Simulation summary

an isolated pair of neutral In and Te atoms, lowest electronic state found, relative to the separate atoms; scalar-relativistic r²SCAN (remark: not checked against measurements); interaction energy at a separation of 0.8 Å 725.2 eV; interaction energy at a separation of 0.9 Å 463.5 eV; interaction energy at a separation of 1 Å 293.9 eV; interaction energy at a separation of 1.1 Å 186.7 eV; interaction energy at a separation of 1.2 Å 119.6 eV; interaction energy at a separation of 1.3 Å 77.46 eV
pair of neutral Na and Hf atoms in vacuum, lowest state found, E(AB) − E(A) − E(B); scalar-relativistic r²SCAN (remark: not checked against measurements); interaction energy at a separation of 0.6 Å 625.7 eV; interaction energy at a separation of 0.7 Å 357.7 eV; interaction energy at a separation of 0.8 Å 216.9 eV
pair of neutral P and Te atoms in vacuum, lowest state found, E(AB) − E(A) − E(B); scalar-relativistic ωB97M-V (remark: not checked against measurements); interaction energy at a separation of 2 Å -2.259 eV; interaction energy at a separation of 2.2 Å -3.024 eV
pair of neutral Cu and Ru atoms in vacuum, lowest state found, E(AB) − E(A) − E(B); scalar-relativistic LDA (remark: not checked against measurements); interaction energy at a separation of 1.3 Å 26.09 eV; interaction energy at a separation of 1.4 Å 15.20 eV; interaction energy at a separation of 1.5 Å 8.450 eV; interaction energy at a separation of 1.6 Å 4.161 eV; interaction energy at a separation of 1.8 Å -0.656 eV; interaction energy at a separation of 2 Å -2.412 eV
pair of neutral He and La atoms in vacuum, lowest state found, E(AB) − E(A) − E(B); scalar-relativistic PBE0 (remark: not checked against measurements); interaction energy at a separation of 2.4 Å 0.206 eV; interaction energy at a separation of 2.6 Å 0.149 eV; interaction energy at a separation of 2.8 Å 0.117 eV; interaction energy at a separation of 3 Å 0.091 eV; interaction energy at a separation of 3.25 Å 0.063 eV
isolated neutral Ti–Ti diatomic system, lowest state found, E(AB) − E(A) − E(B); scalar-relativistic ωB97M-V (remark: not checked against measurements); interaction energy at a separation of 1.8 Å -0.014 eV
isolated neutral Sb–Sb diatomic system, lowest state found, E(AB) − E(A) − E(B); scalar-relativistic r²SCAN (remark: not checked against measurements); interaction energy at a separation of 0.8 Å 747.0 eV; interaction energy at a separation of 0.9 Å 477.2 eV; interaction energy at a separation of 1 Å 302.7 eV; interaction energy at a separation of 1.1 Å 193.3 eV; interaction energy at a separation of 1.2 Å 125.1 eV; interaction energy at a separation of 1.3 Å 82.04 eV
pair of neutral Mn and Au atoms in vacuum, lowest state found, E(AB) − E(A) − E(B); scalar-relativistic Hartree-Fock (remark: not checked against measurements); interaction energy at a separation of 0.7 Å 748.8 eV; interaction energy at a separation of 0.8 Å 432.5 eV; interaction energy at a separation of 0.9 Å 261.3 eV; interaction energy at a separation of 1 Å 163.8 eV; interaction energy at a separation of 1.1 Å 106.2 eV; interaction energy at a separation of 1.2 Å 71.33 eV
an isolated pair of neutral Cl and Ru atoms, lowest electronic state found, relative to the separate atoms; scalar-relativistic ωB97M-V (remark: not checked against measurements); interaction energy at a separation of 2 Å -3.302 eV
pair of neutral Sc and Pd atoms in vacuum, lowest state found, E(AB) − E(A) − E(B); scalar-relativistic LDA (remark: not checked against measurements); interaction energy at a separation of 0.6 Å 945.8 eV; interaction energy at a separation of 0.7 Å 533.8 eV; interaction energy at a separation of 0.8 Å 305.0 eV; interaction energy at a separation of 0.9 Å 180.0 eV; interaction energy at a separation of 1 Å 108.8 eV; interaction energy at a separation of 1.1 Å 65.95 eV
pair of neutral Cr and Sb atoms in vacuum, lowest state found, E(AB) − E(A) − E(B); scalar-relativistic LDA (remark: not checked against measurements); interaction energy at a separation of 0.3 Å 7839.6 eV; interaction energy at a separation of 0.35 Å 5285.1 eV; interaction energy at a separation of 0.4 Å 3701.6 eV; interaction energy at a separation of 0.45 Å 2680.7 eV; interaction energy at a separation of 0.5 Å 1971.7 eV; interaction energy at a separation of 0.6 Å 1065.1 eV
an isolated pair of neutral Li and Ti atoms, lowest electronic state found, relative to the separate atoms; scalar-relativistic CCSD(T) (remark: not checked against measurements); interaction energy at a separation of 0.7 Å 73.30 eV; interaction energy at a separation of 0.8 Å 47.25 eV; interaction energy at a separation of 0.9 Å 30.17 eV; interaction energy at a separation of 1 Å 19.26 eV; interaction energy at a separation of 1.1 Å 12.49 eV; interaction energy at a separation of 1.2 Å 8.363 eV
an isolated pair of neutral Mg and Ta atoms, lowest electronic state found, relative to the separate atoms; scalar-relativistic Hartree-Fock (remark: not checked against measurements; lacks spin-orbit coupling, which matters here); interaction energy at a separation of 2.6 Å 0.291 eV
an isolated pair of neutral Ir and Hg atoms, lowest electronic state found, relative to the separate atoms; scalar-relativistic ωB97M-V (remark: not checked against measurements); interaction energy at a separation of 1 Å 349.3 eV; interaction energy at a separation of 1.1 Å 221.7 eV
an isolated pair of neutral Nb and Ba atoms, lowest electronic state found, relative to the separate atoms; scalar-relativistic CCSD(T) (remark: not checked against measurements); interaction energy at a separation of 0.35 Å 8666.1 eV; interaction energy at a separation of 0.4 Å 5966.8 eV; interaction energy at a separation of 0.45 Å 4298.8 eV; interaction energy at a separation of 0.5 Å 3194.4 eV; interaction energy at a separation of 0.6 Å 1831.1 eV; interaction energy at a separation of 0.7 Å 1063.8 eV
pair of neutral Ni and Zr atoms in vacuum, lowest state found, E(AB) − E(A) − E(B); scalar-relativistic r²SCAN (remark: not checked against measurements); interaction energy at a separation of 0.25 Å 11328.9 eV; interaction energy at a separation of 0.3 Å 7328.7 eV; interaction energy at a separation of 0.35 Å 4888.8 eV; interaction energy at a separation of 0.4 Å 3408.1 eV; interaction energy at a separation of 0.45 Å 2431.6 eV; interaction energy at a separation of 0.5 Å 1772.7 eV
pair of neutral Se and Pd atoms in vacuum, lowest state found, E(AB) − E(A) − E(B); scalar-relativistic ωB97M-V (remark: not checked against measurements); interaction energy at a separation of 0.3 Å 9602.8 eV; interaction energy at a separation of 0.4 Å 4529.2 eV; interaction energy at a separation of 0.45 Å 3238.3 eV; interaction energy at a separation of 0.5 Å 2301.4 eV; interaction energy at a separation of 0.6 Å 1248.2 eV; interaction energy at a separation of 0.7 Å 736.9 eV
pair of neutral F and Tc atoms in vacuum, lowest state found, E(AB) − E(A) − E(B); scalar-relativistic MP2 (remark: not checked against measurements); interaction energy at a separation of 1.3 Å 6.841 eV; interaction energy at a separation of 1.4 Å 2.107 eV; interaction energy at a separation of 1.5 Å -1.018 eV
an isolated pair of neutral Li and Te atoms, lowest electronic state found, relative to the separate atoms; scalar-relativistic LDA (remark: not checked against measurements); interaction energy at a separation of 0.35 Å 908.3 eV; interaction energy at a separation of 0.4 Å 651.3 eV; interaction energy at a separation of 0.45 Å 483.8 eV; interaction energy at a separation of 0.5 Å 368.6 eV; interaction energy at a separation of 0.6 Å 221.2 eV; interaction energy at a separation of 0.7 Å 134.5 eV
pair of neutral Ar and Pd atoms in vacuum, lowest state found, E(AB) − E(A) − E(B); scalar-relativistic LDA (remark: not checked against measurements); interaction energy at a separation of 0.25 Å 8739.2 eV; interaction energy at a separation of 0.3 Å 5817.2 eV; interaction energy at a separation of 0.35 Å 3999.1 eV; interaction energy at a separation of 0.4 Å 2782.5 eV; interaction energy at a separation of 0.45 Å 1999.1 eV; interaction energy at a separation of 0.5 Å 1475.0 eV
an isolated pair of neutral Na and Tc atoms, lowest electronic state found, relative to the separate atoms; scalar-relativistic r²SCAN (remark: not checked against measurements); interaction energy at a separation of 0.2 Å 8865.9 eV; interaction energy at a separation of 0.25 Å 5470.7 eV; interaction energy at a separation of 0.3 Å 3560.9 eV; interaction energy at a separation of 0.35 Å 2440.8 eV; interaction energy at a separation of 0.4 Å 1748.1 eV; interaction energy at a separation of 0.45 Å 1284.5 eV
isolated neutral He–He diatomic system, lowest state found, E(AB) − E(A) − E(B); scalar-relativistic CCSD(T) (remark: the same calculation in r2SCAN missed its lab check on noble gases' repulsion below 80 eV); interaction energy at a separation of 2.2 Å 0.018 eV
an isolated pair of neutral Ti and Au atoms, lowest electronic state found, relative to the separate atoms; scalar-relativistic LDA (remark: not checked against measurements); interaction energy at a separation of 0.3 Å 9721.3 eV; interaction energy at a separation of 0.35 Å 6501.8 eV; interaction energy at a separation of 0.4 Å 4450.5 eV; interaction energy at a separation of 0.45 Å 3128.7 eV; interaction energy at a separation of 0.5 Å 2263.3 eV; interaction energy at a separation of 0.6 Å 1255.8 eV
pair of neutral Be and Ar atoms in vacuum, lowest state found, E(AB) − E(A) − E(B); scalar-relativistic CCSD(T) (remark: not checked against measurements); interaction energy at a separation of 0.07 Å 9334.6 eV; interaction energy at a separation of 0.1 Å 5550.6 eV; interaction energy at a separation of 0.125 Å 3917.4 eV; interaction energy at a separation of 0.15 Å 2913.1 eV; interaction energy at a separation of 0.2 Å 1787.6 eV; interaction energy at a separation of 0.25 Å 1182.8 eV